compound	space group	system	theory	result
rhombohedral BiSiTe3	R-3	-	DFT-r2SCAN	electron band mass 0.17 m_0
trigonal Al2NiSrO6	P-31m	-	r2SCAN+U	volume per atom 12.0 Å^3/atom
monoclinic TcNbTi4	C2/m	-	DFT-PBEsol	net spin moment 0.00 μ_B/atom
tetragonal Rh3SrAs	P4mm	-	linear response in PBEsol	λ 0.47
hexagonal MoCaAs2	P6_3/mmc	-	DFT-r2SCAN	volume per atom 20.2 Å^3/atom
trigonal Hg2Ba4Te3	P-3m1	-	r2SCAN+rVV10	flat-surface solar absorptance 74 %; localized surface plasmon resonance quality factor −ε_1/ε_2 at 1064 nm 0.00; R(1064 nm) 20 %; visible light transmittance of a film 10 nm thick 60 %; reflectance contrast between polarisations at 1064 nm 7 points
Na3YF6	R3	-	DFT (LDA)	calculated VBM–CBM gap 6.72 eV
rhombohedral Ba2Si2HF	R3m	-	DFT-r2SCAN	density 4.24 g/cm3; energy above the convex hull of competing phases 80 meV atom⁻¹; energy of cohesion 4.12 eV per atom; N(E_F) 0.18 per eV per atom
tetragonal Li6RbTe	P4/mmm	-	r2SCAN+rVV10	volume per atom 30.8 Å^3/atom
monoclinic AlIn3Se6	Pm	-	r2SCAN+rVV10	formation energy from the elements -0.75 eV per atom
monoclinic NbBrCl3	C2/m	-	r2SCAN+rVV10	density 3.63 g/cm3; energy above the convex hull of competing phases 2 meV atom⁻¹; energy of cohesion 3.92 eV per atom
tetragonal Be2CuCo	I4/mmm	-	DFT-PBEsol	net spin moment 0.00 μ_B/atom
vacancy-ordered double perovskite ZrCs2Cl6	-	-	HSE06+D3	net spin moment 0.00 μ_B/atom
cubic LaHO	F-43m	-	DFT-HSE06	calculated VBM–CBM gap 4.77 eV
monoclinic Cu2TaCs5P4	P2_1/c	temperature: 300	Boltzmann equation in PET-MAD, on a structure that the potential relaxed and DFT didn't	wave-like tunneling fraction of κ_L at 300 K from the Boltzmann transport equation with a machine learning potential 54 %; relative contribution of four-phonon processes to the scattering of heat-carrying modes at 300 K, from the Boltzmann transport equation with a machine-learned potential 14 %; Λ_50 at 300 K (phonon BTE, MLIP) 1.6 nm
monoclinic TaS3	P2_1/m	-	vdW-DF3-opt2	net spin moment 0.00 μ_B/atom